Ca3HgTi4O12 (P21/m) by HSE06, on the structure from r²SCANh, of the electrons alone, at long wavelengths -> n (HSE06) 2.309, HSE06 birefringence 0.041
CaCd3Ti2Sn2O12 (P1) by HSE06, on the structure from HSEsol, of the electrons alone, at long wavelengths -> n (HSE06) 2.155, HSE06 birefringence 0.026